Simulation summary

DFT-PBEsol predicts that LaInTe2 (R3m, #160) has a θD from elastic constants of 149.9 K.
DFT (r2SCAN) gives CaNi3B (P4mm, #99) (same cell size and shape as CaPt3B) (remark: doubtful: a control may not isolate what it is meant to, or may not be quite as described) a d_avg (Ni site to first-shell neighbours) of 2.043 Å.
DFT (r2SCAN) gives Ba2SrCa7Mg2 (I4mm, #107) a cell parameter a of 5.874 Å, a length of lattice vector c of 30.50 Å, a theoretical density of 2.182 g cm⁻³ and a mean nearest-neighbour (NN) spacing of 3.742 Å.
DFT (LDA) gives Al3GaN2As2 (Amm2, #38) an E_form of -0.63 eV atom⁻¹.